Compound	System	Theory	Remark	Result
splitting of AlH₃(N(CH₃)₃)* into AlH₃* and N(CH₃)₃* on the Mo(110) surface precovered with 14.3 Al per nm²	1.12 nm² surface supercell	harmonic transition-state theory on rev-vdW-DF2	this method missed its lab check on clean surfaces' barriers; may be too fast, as any rise to the separated fragments isn't counted	log10 of the forward rate constant in s⁻¹ (200 °C) 7.1; log10 of the forward rate constant in s⁻¹ (300 °C) 8.3; log10 of the forward rate constant in s⁻¹ (400 °C) 9.2; log10 of the reaction probability per collision from the gas (300 °C) 0.0
elementary step RuCl₂(CO)₃* → RuCl(CO)₃* + Cl* on H-covered Ru(0001) with 9.8 preadsorbed H atoms per nm²	1.02 nm² surface supercell	harmonic transition-state theory on rev-vdW-DF2	this method missed its lab check on clean surfaces' barriers; may be too fast, as any rise to the separated fragments isn't counted	log10 of the forward rate constant in s⁻¹ (200 °C) 11.8; log10 of the forward rate constant in s⁻¹ (300 °C) 12.0; log10 of the forward rate constant in s⁻¹ (400 °C) 12.1; log10 of the reaction probability per collision from the gas (300 °C, if the layer doesn't block it) 0.0
N₂H₄(ad) → 2 NH₂(ad) on Rh(211) (NH precoverage: 9.4 nm⁻²)	1.07 nm² surface supercell	harmonic transition-state theory on rev-vdW-DF2	this method missed its lab check on clean surfaces' barriers; the barrier may be too high, as the path starts above the reactants' lowest state; the layer rearranges into a higher form than its reference, and a lower one may exist	log10 of the forward rate constant in s⁻¹ (200 °C) 4.2; log10 of the forward rate constant in s⁻¹ (300 °C) 5.7; log10 of the forward rate constant in s⁻¹ (400 °C) 6.7; log10 of the backward rate constant in s⁻¹ (300 °C, per site at unit coverages) -6.1
reaction Pt(CH3)3(Cp)* → Pt(cyclo[CCHCHCHCH])(CH3)3* + H* on Si-terminated PtSi(011) (axes b < a < c) precovered with 2.5 H per nm²	1.58 nm² surface supercell	harmonic transition-state theory on r2SCAN+rVV10//rev-vdW-DF2	the same calculation in rev-vdW-DF2 missed its lab check on clean surfaces' barriers; may be too fast, as any rise to the separated fragments isn't counted	log10 of the forward rate constant in s⁻¹ (200 °C) 7.4; log10 of the forward rate constant in s⁻¹ (300 °C) 8.3; log10 of the forward rate constant in s⁻¹ (400 °C) 8.8
the reaction HCOOH* → HCOO* + H* on Ir(111) precovered with 1.9 acac per nm²	1.61 nm² cell, acac: acetylacetonate	harmonic transition-state theory on r2SCAN+rVV10//rev-vdW-DF2	the same calculation in rev-vdW-DF2 missed its lab check on clean surfaces' barriers	log10 of the forward rate constant in s⁻¹ (200 °C) 9.7; log10 of the forward rate constant in s⁻¹ (300 °C) 10.3; log10 of the forward rate constant in s⁻¹ (400 °C) 10.7; log10 of the backward rate constant in s⁻¹ (300 °C, per site at unit coverages) 3.2
dissociation step *SiCl₂OCH(CH₃)₂ → *CH₃CH(CH₃)O + *SiCl₂ on the (0001) facet of Ti₅Si₃ terminated by both Si and Ti	-	harmonic transition-state theory on r2SCAN+rVV10//rev-vdW-DF2	the same calculation in rev-vdW-DF2 missed its lab check on barriers; run without spin, with rev-vdW-DF2's change with spin added; the program warned about an electronic state; the barrier may be too low, as DFT didn't follow the whole path	log10 of the forward rate constant in s⁻¹ (200 °C) 1.3; log10 of the forward rate constant in s⁻¹ (300 °C) 3.4; log10 of the forward rate constant in s⁻¹ (400 °C) 4.9; log10 of the backward rate constant in s⁻¹ (300 °C, per site at unit coverages) -6.8
the reaction SiClCH3* → CH3* + SiCl* on Si/Ti-terminated C54-TiSi2(131) (axes a < b < c)	-	harmonic transition-state theory on RPBE//rev-vdW-DF2	-	log10 of the forward rate constant in s⁻¹ (200 °C) -3.9; log10 of the forward rate constant in s⁻¹ (300 °C) -1.1; log10 of the forward rate constant in s⁻¹ (400 °C) 0.9; log10 of the backward rate constant in s⁻¹ (300 °C, per site at unit coverages) 0.3
the reaction Al(iPr-amd)(C2H5)2* → Al(iPr-amd)(C2H5)* + C2H5* on Al-terminated NiAl(100)	iPr-amd: N,N'-diisopropylacetamidinate	harmonic transition-state theory on optB88-vdW//rev-vdW-DF2	the same calculation in rev-vdW-DF2 missed its lab check on barriers; a bond is so stretched that an adsorbate may be little more than its pieces	log10 of the forward rate constant in s⁻¹ (200 °C) 9.2; log10 of the forward rate constant in s⁻¹ (300 °C) 9.7; log10 of the forward rate constant in s⁻¹ (400 °C) 10.1
the reaction H2* → 2 H* on Si-terminated IrSi(011) (axes b < a < c) precovered with 8.9 Cl per nm²	1.57 nm² cell	harmonic transition-state theory on rev-vdW-DF2	this method missed its lab check on clean surfaces' barriers	log10 of the forward rate constant in s⁻¹ (200 °C) 13.0; log10 of the forward rate constant in s⁻¹ (300 °C) 13.0; log10 of the forward rate constant in s⁻¹ (400 °C) 13.0; log10 of the backward rate constant in s⁻¹ (300 °C, per site at unit coverages) 4.3; log10 of the reaction probability per collision from the gas (300 °C, if the layer doesn't block it) -1.4
reaction SiCl₃OH* → SiCl₃* + OH* on Si-terminated tetragonal WSi₂(112) precovered with 12.9 O per nm²	1.24 nm² surface supercell	harmonic transition-state theory on optB88-vdW//rev-vdW-DF2	the same calculation in rev-vdW-DF2 missed its lab check on clean surfaces' barriers; the surface itself rearranges; it may split as it lands; may include a further rebuilding of the surface; only an estimate, as no saddle converged	log10 of the forward rate constant in s⁻¹ (200 °C) -4.6; log10 of the forward rate constant in s⁻¹ (300 °C) -1.4; log10 of the forward rate constant in s⁻¹ (400 °C) 0.9
NiCl* dissociation to Ni* + Cl* on Ni-precovered (15.6 nm⁻²) Si-terminated NiSi₂(111)	1.15 nm² surface supercell	harmonic transition-state theory on RPBE//rev-vdW-DF2	the saddle has no imaginary mode on a rigid slab	log10 of the forward rate constant in s⁻¹ (200 °C) 4.5; log10 of the forward rate constant in s⁻¹ (300 °C) 6.0; log10 of the forward rate constant in s⁻¹ (400 °C) 7.0; log10 of the backward rate constant in s⁻¹ (300 °C, per site at unit coverages) 11.9
reaction TaCp2* + H* → Ta(Cp)* + CpH* on N-terminated ε-TaN(10-11)	-	harmonic transition-state theory on rev-vdW-DF2	this method missed its lab check on barriers; the barrier may be far too high, as the path may not begin at the reactant's lowest pose	log10 of the forward rate constant in s⁻¹ (200 °C, per site at unit coverages) -19.3; log10 of the forward rate constant in s⁻¹ (300 °C, per site at unit coverages) -13.4; log10 of the forward rate constant in s⁻¹ (400 °C, per site at unit coverages) -9.2; log10 of the backward rate constant in s⁻¹ (300 °C, per site at unit coverages) -9.7
SiH₂Cl₂* dissociation into SiHCl₂* and H* on Si-terminated NbSi₂(101̄2) with 9.1 preadsorbed Cl atoms per nm²	1.53 nm² surface supercell	harmonic transition-state theory on RPBE//rev-vdW-DF2	the surface itself rearranges; the layer rearranges into a lower form than its reference; an adsorbed state may be short-lived; it may split as it lands; the layer has a lower arrangement that the search missed; counts from the reactant's rearranged layer; the top may be too high, as its layer is in a higher form than the reactant's; the search may have missed a lower arrangement of the layer; may include a further rebuilding of the surface; the barrier may be far too high, as the top wasn't joined to the reactant; no saddle, as the path falls straight to the products; the reactant is unbound in this method, so this means little	log10 of the forward rate constant in s⁻¹ (200 °C) -13.0; log10 of the forward rate constant in s⁻¹ (300 °C) -8.9; log10 of the forward rate constant in s⁻¹ (400 °C) -6.1
the reaction CH3N(CH3)CH(O)CHN(CH3)CH3* → CH3N(CH2)CHCH(O)N(CH3)CH3* + H* on Co(0001)	-	harmonic transition-state theory on rev-vdW-DF2	this method missed its lab check on barriers	log10 of the forward rate constant in s⁻¹ (200 °C) 6.2; log10 of the forward rate constant in s⁻¹ (300 °C) 7.3; log10 of the forward rate constant in s⁻¹ (400 °C) 8.2; log10 of the backward rate constant in s⁻¹ (300 °C, per site at unit coverages) 4.3
reaction Ru(dmbd)(CO)3* → Ru(CO)3* + dmbd* on Al-terminated RuAl(100) precovered with 1.2 dmbd per nm²	1.61 nm² cell, dmbd: 2,3-dimethylbutadiene	harmonic transition-state theory on optB88-vdW//rev-vdW-DF2	the same calculation in rev-vdW-DF2 missed its lab check on clean surfaces' barriers; may be too fast, as any rise to the separated fragments isn't counted	log10 of the forward rate constant in s⁻¹ (200 °C) 6.7; log10 of the forward rate constant in s⁻¹ (300 °C) 7.9; log10 of the forward rate constant in s⁻¹ (400 °C) 8.8
dissociation step *CoH(PF₃)₄ → *CoH(PF₃)₃ + *PF₃ on the (110) facet of CoSi₂ terminated by both Co and Si	-	harmonic transition-state theory on RPBE//rev-vdW-DF2	the reactant is unbound in this method, so this means little	log10 of the forward rate constant in s⁻¹ (200 °C) -4.0; log10 of the forward rate constant in s⁻¹ (300 °C) -0.8; log10 of the forward rate constant in s⁻¹ (400 °C) 1.4
the reaction SiI2OC(CH3)(CHC(CH3)(O))* → acac* + SiI2* on Ni/Si-terminated NiSi(010) (axes b < a < c)	acac: acetylacetonate	harmonic transition-state theory on RPBE//rev-vdW-DF2	the saddle has no imaginary mode on a rigid slab; the barrier may be too low, as DFT didn't follow the whole path; may include a sideways shift of the top layer, which this method favours	log10 of the forward rate constant in s⁻¹ (200 °C) 0.8; log10 of the forward rate constant in s⁻¹ (300 °C) 2.9; log10 of the forward rate constant in s⁻¹ (400 °C) 4.4; log10 of the backward rate constant in s⁻¹ (300 °C, per site at unit coverages) -1.3
elementary step SiH₃N(CH₃)₂* → N(CH₃)₂* + SiH₃* on CoSi(100) (Co/Si termination) precovered with 2.6 acetylacetonate per nm²	1.56 nm² cell, acac: acetylacetonate	harmonic transition-state theory on RPBE//rev-vdW-DF2	it may split as it lands; only an estimate, as no saddle converged; may be too fast, as any rise to the separated fragments isn't counted; the reactant is unbound in this method, so this means little	log10 of the forward rate constant in s⁻¹ (200 °C) -7.1; log10 of the forward rate constant in s⁻¹ (300 °C) -4.1; log10 of the forward rate constant in s⁻¹ (400 °C) -2.1
reaction SiH* → H* + Si* on Si-terminated Mo3Si(110) precovered with 14.8 Si per nm²	1.35 nm² surface supercell	harmonic transition-state theory on rev-vdW-DF2	this method missed its lab check on clean surfaces' barriers; an adsorbed state may be short-lived; the layer has a lower arrangement that the search missed	log10 of the forward rate constant in s⁻¹ (200 °C) 6.5; log10 of the forward rate constant in s⁻¹ (300 °C) 7.6; log10 of the forward rate constant in s⁻¹ (400 °C) 8.5
F elimination from adsorbed SiF₃ to adsorbed SiF₂ on Si-terminated ZrSi₂(021) (lattice axes c < a < b)	-	harmonic transition-state theory on r2SCAN+rVV10//rev-vdW-DF2	the same calculation in rev-vdW-DF2 missed its lab check on barriers; the barrier may be too low, as DFT didn't follow the whole path	log10 of the forward rate constant in s⁻¹ (200 °C) -0.3; log10 of the forward rate constant in s⁻¹ (300 °C) 2.1; log10 of the forward rate constant in s⁻¹ (400 °C) 3.7; log10 of the backward rate constant in s⁻¹ (300 °C, per site at unit coverages) 2.3
reaction AlH2(N(CH3)2)* → AlH(N(CH3)2)* + H* on Al/Cu-terminated η2-CuAl(001) (axes b < c < a)	-	harmonic transition-state theory on r2SCAN+rVV10//rev-vdW-DF2	the same calculation in rev-vdW-DF2 missed its lab check on barriers	log10 of the forward rate constant in s⁻¹ (200 °C) 5.9; log10 of the forward rate constant in s⁻¹ (300 °C) 7.1; log10 of the forward rate constant in s⁻¹ (400 °C) 8.0; log10 of the backward rate constant in s⁻¹ (300 °C, per site at unit coverages) 9.6; log10 of the reaction probability per collision from the gas (300 °C) 0.0
splitting of H₂* into 2 H* on IrAl(110) terminated by both Al and Ir, with Cl precoverage of 8.8 per nm²	1.02 nm² surface supercell	harmonic transition-state theory on r2SCAN+rVV10//rev-vdW-DF2	the same calculation in rev-vdW-DF2 missed its lab check on clean surfaces' barriers; the barrier may be too low, as DFT didn't follow the whole path	log10 of the forward rate constant in s⁻¹ (200 °C) -5.4; log10 of the forward rate constant in s⁻¹ (300 °C) -2.8; log10 of the forward rate constant in s⁻¹ (400 °C) -1.1; log10 of the reaction probability per collision from the gas (300 °C, if the layer doesn't block it) -14.5
Al(C₂H₅)₃* → Al(C₂H₅)₂* + C₂H₅* on the Al/Co-terminated CoAl(110) surface with 14.3 preadsorbed Al atoms/nm²	0.91 nm² surface supercell	harmonic transition-state theory on r2SCAN+rVV10//rev-vdW-DF2	the same calculation in rev-vdW-DF2 missed its lab check on clean surfaces' barriers; an adsorbed state may be short-lived; it may split as it lands; the saddle has no imaginary mode on a rigid slab; the slab's lower magnetic state isn't used; may be too fast, as any rise to the separated fragments isn't counted	log10 of the forward rate constant in s⁻¹ (200 °C) 12.5; log10 of the forward rate constant in s⁻¹ (300 °C) 12.6; log10 of the forward rate constant in s⁻¹ (400 °C) 12.6
adsorbed CHNH₂ splitting into adsorbed NH₂ and CH on θ-CuAl₂(101) (Al/Cu-terminated)	-	harmonic transition-state theory on optB88-vdW//rev-vdW-DF2	the same calculation in rev-vdW-DF2 missed its lab check on barriers	log10 of the forward rate constant in s⁻¹ (200 °C) 3.4; log10 of the forward rate constant in s⁻¹ (300 °C) 5.2; log10 of the forward rate constant in s⁻¹ (400 °C) 6.5; log10 of the backward rate constant in s⁻¹ (300 °C, per site at unit coverages) -2.0
MoOI₃* → MoI₃* + O* on the Si-terminated Mo₅Si₃(110) surface	-	harmonic transition-state theory on rev-vdW-DF2	this method missed its lab check on barriers	log10 of the forward rate constant in s⁻¹ (200 °C) 11.0; log10 of the forward rate constant in s⁻¹ (300 °C) 11.3; log10 of the forward rate constant in s⁻¹ (400 °C) 11.5; log10 of the backward rate constant in s⁻¹ (300 °C, per site at unit coverages) -0.3
reaction Al(N(CH3)2)(acac)* → Al(N(CH3)2)* + acac* on Al-terminated Ni2Al3(10-11)	acac: acetylacetonate	harmonic transition-state theory on rev-vdW-DF2	this method missed its lab check on barriers	log10 of the forward rate constant in s⁻¹ (200 °C) 1.2; log10 of the forward rate constant in s⁻¹ (300 °C) 3.4; log10 of the forward rate constant in s⁻¹ (400 °C) 4.9; log10 of the backward rate constant in s⁻¹ (300 °C, per site at unit coverages) 4.7
ZrCl₃* → ZrCl₂* + Cl* over the clean Al-terminated D023-ZrAl₃(110) surface	-	harmonic transition-state theory on rev-vdW-DF2	this method missed its lab check on barriers	log10 of the forward rate constant in s⁻¹ (200 °C) 8.4; log10 of the forward rate constant in s⁻¹ (300 °C) 9.1; log10 of the forward rate constant in s⁻¹ (400 °C) 9.6; log10 of the backward rate constant in s⁻¹ (300 °C, per site at unit coverages) 7.3
Pt(CH₃)₂(CO)₂* + H* → Pt(CH₃)(CO)₂* + CH₄* step on the (111) surface of Pt	-	harmonic transition-state theory on RPBE//rev-vdW-DF2	-	log10 of the forward rate constant in s⁻¹ (200 °C, per site at unit coverages) 4.4; log10 of the forward rate constant in s⁻¹ (300 °C, per site at unit coverages) 6.0; log10 of the forward rate constant in s⁻¹ (400 °C, per site at unit coverages) 7.2
formation of Rh(CO)₂* and Cl* from RhCl(CO)₂* on the Al/Rh-terminated RhAl(110) slab with C₂H₅ preadsorbed at a surface density of 4.0 nm⁻²	1.01 nm² surface supercell	harmonic transition-state theory on rev-vdW-DF2	this method missed its lab check on clean surfaces' barriers; may be too fast, as any rise to the separated fragments isn't counted	log10 of the forward rate constant in s⁻¹ (200 °C) 11.8; log10 of the forward rate constant in s⁻¹ (300 °C) 12.0; log10 of the forward rate constant in s⁻¹ (400 °C) 12.1; log10 of the reaction probability per collision from the gas (300 °C, if the layer doesn't block it) 0.0
CH₃N(CH)NH₂* dissociation into CH₃NCH* and NH₂* on W(110)	-	harmonic transition-state theory on optB88-vdW//rev-vdW-DF2	the same calculation in rev-vdW-DF2 missed its lab check on barriers	log10 of the forward rate constant in s⁻¹ (200 °C) 11.7; log10 of the forward rate constant in s⁻¹ (300 °C) 12.0; log10 of the forward rate constant in s⁻¹ (400 °C) 12.2; log10 of the backward rate constant in s⁻¹ (300 °C, per site at unit coverages) -10.7
reaction Ti(CH2)(CH3)Cp2* → Ti(CH3)Cp2* + CH2* on Si-terminated TiSi(210) (axes b < c < a)	-	harmonic transition-state theory on RPBE//rev-vdW-DF2	-	log10 of the forward rate constant in s⁻¹ (200 °C) 5.1; log10 of the forward rate constant in s⁻¹ (300 °C) 6.5; log10 of the forward rate constant in s⁻¹ (400 °C) 7.5; log10 of the backward rate constant in s⁻¹ (300 °C, per site at unit coverages) 4.9